Calculated properties

According to r²SCAN, Hf-site Ag (Ag_{Hf}) in HfNi₂Si₂ (No. 139) (1 in 5) has a unit-cell edge length a of 3.744 Å, a lattice parameter c of 9.596 Å, an average distance from the dopant site to its 16 nearest neighbors of 2.971 Å and a volumetric strain based on volume per atom of 0.806 %.
At the r2SCAN+D3(BJ) level, Mo₃ReS₄Se₄ (No. 25) shows a unit-cell edge length a of 3.216 Å, a lattice parameter b of 12.69 Å and a lattice parameter c of 5.633 Å.
According to r²SCAN, CoNi2Ga6 (P-3m1) has a unit-cell edge length a of 3.998 Å, a lattice parameter c of 9.614 Å, a density of 7.419 g/cc, a mean distance to the closest neighbouring atom of 2.423 Å and a minimum atomic pair distance r_min of 2.410 Å.
At the GGA-PBEsol level, Pt-site Zn (Zn_{Pt}) (5-fold site) in Sr₃Pt₄Ga₇ (No. 2) (1 in 8) shows a unit-cell edge length a of 4.371 Å, a lattice parameter b of 8.258 Å, a lattice parameter c of 8.541 Å, an average distance from the dopant site to its 5 nearest neighbors of 2.652 Å and a volumetric strain based on volume per atom of 0.344 %.
According to r²SCAN, Au substituting for Pt (site 1 of 3) in Sr2HfPt4Ge3 (C222) (1 in 12) has a unit-cell edge length a of 6.148 Å, a lattice parameter b of 6.118 Å, an average distance from the dopant site to its 4 nearest neighbors of 2.586 Å and a volumetric strain based on volume per atom of 0.623 %.
According to r²SCAN, B2 MoW has a unit-cell edge length a of 3.159 Å.
At the HSE06+D3 level, Hf₂S₃Se (No. 164) shows a unit-cell edge length a of 7.288 Å, a lattice parameter c of 6.137 Å, a density of 6.260 g/cc, a mean distance to the closest neighbouring atom of 2.554 Å and a mean spacing of neighbouring layers of 6.137 Å.
At the r²SCAN level, Cd₃ZnSe₂Te₂ (No. 38) shows a unit-cell edge length a of 4.392 Å, a lattice parameter b of 8.863 Å and a lattice parameter c of 12.45 Å.
At the r²SCAN level, Ni₂CuSn (No. 123) shows a unit-cell edge length a of 3.790 Å and a lattice parameter c of 3.606 Å.
According to r²SCAN, Zn₂ScAs₂ (No. 164) has a unit-cell edge length a of 4.133 Å, a lattice parameter c of 6.394 Å, a density of 5.714 g/cc, a mean distance to the closest neighbouring atom of 2.556 Å and a mean separation ⟨d⟩ between zinc and its 4 closest neighbors of 2.501 Å.
According to GGA-PBEsol, a (001) film of ScZr8 (about 9 Å thick) has a unit-cell edge length a of 9.531 Å, a mean distance to the closest neighbouring atom of 3.012 Å and an out-of-plane distance between the outermost atoms of 6.793 Å.
According to r²SCAN, Sn-site Rh (Rh_{Sn}) in rhombohedral cadmium metastannate (1 in 8) has a unit-cell edge length a of 5.456 Å, a lattice parameter c of 15.00 Å, an average distance from the dopant site to its 6 nearest neighbors of 2.015 Å and a volumetric strain based on volume per atom of -0.841 %.
At the r²SCAN level, Ti-site Mg (Mg_{Ti}) (next to 8 Mn) in Ti₄Mn₃Fe (No. 123) (1 in 16) (remark: doubtful) shows a unit-cell edge length a of 3.030 Å, a lattice parameter c of 12.51 Å, an average distance from the dopant site to its 8 nearest neighbors of 2.763 Å and a volumetric strain based on volume per atom of 5.881 %.
According to r²SCAN, Pd-site Pt (Pt_{Pd}) in PdNi₃GeSi₃ (No. 146) (1 in 4) has a unit-cell edge length a of 6.464 Å, a lattice parameter c of 8.197 Å, an average distance from the dopant site to its 13 nearest neighbors of 2.682 Å and a volumetric strain based on volume per atom of 0.158 %.
At the r²SCAN level, PbN₃Br (No. 62) shows a unit-cell edge length a of 7.943 Å, a lattice parameter b of 4.264 Å and a lattice parameter c of 11.27 Å.
According to r²SCAN, Co-site Pt (Pt_{Co}) (site 2 of 3) in VCo₇ (No. 187) (1 in 21) (remark: doubtful) has a unit-cell edge length a of 5.034 Å, a lattice parameter c of 4.052 Å, an average distance from the dopant site to its 12 nearest neighbors of 2.552 Å and a volumetric strain based on volume per atom of 2.345 %.